{"formula": "α-quartz BeF2", "sg": "P3121", "measured": "BeF2 (amorphous, vitreous): density = 2 g/cm³", "xc": "HSE06", "calculated minimum direct band gap [eV]": 10.82, "theoretical density [g/cc]": 2.25, "energy relative to the most stable decomposition products [meV per atom]": -1999}